{"compound": "thermal ALD of rhodium films on Rh(111) from the β-diketonate precursor Rh(acac)(CO)2 with CH3CH2OH as the second reactant", "system": "doses: 10 Pa for 2 s then 100 Pa for 10 s, with 5 s purges, acac: acetylacetonate", "method": "a mean-field microkinetic model on RPBE//rev-vdW-DF2 (worse than guessing on published processes)", "remark": "this model missed its lab check; the model has no sink for the precursor's carbon, so any that stays limits growth; saturation is unsure, as dense layers rebuild the surface; no growth of Rh, with solid C favoured; that may be false, as this functional puts deposition too far uphill; not yet steady", "net GPC (Rh, 100 °C) [atoms/nm²]": 0.00}